Formula & Symmetry & Functional & Volume [Å³/atom] \\
\hline
LuNi$_2$Ge$_2$ & I4/mmm & DFT-r2SCAN & 15.4 \\